First-principles data

1. InGa3B4O12 in R32: DFT (PBEsol) calculated min. direct gap 2.643 eV
2. Mg3SeTe2 in Imm2: DFT (PBEsol) ΔHf -0.9 eV per atom
3. TiHf3C3N in No. 160, biaxial ε∥ = +1%, (0001) plane: DFT (PBE) calculated band gap 0.0 eV
4. YSc2InN4 in No. 160: MACE-MPA-0+D3(BJ) (machine-learned potential) volume per atom 12 Å³/atom